Compound; Space group; Case; Theory; Remark; Surface energy [J/m²]
tetragonal SrMgZnGa₂ intermetallic; I4̄m2; (100) facet, 6.5 Å film; HSE06 hybrid DFT; doubtful: it includes the strain energy of another functional's geometry; 0.96